Formula & Symmetry & System & Method & Result \\
\hline
CaZrSeO₆ & P312 & - & GLLB-SC & hole effective mass (harmonic mean over directions) 5.994 m_e \\
CaSnTeO₆ & P312 & +1% [11̄00] uniaxial strain & DFT-r2SCAN & hole effective mass (harmonic mean over directions) 3.518 m_e; E_strained − E_unstrained 0.701 meV/atom; applied uniaxial stress (σ > 0 for tension) 1.835 GPa \\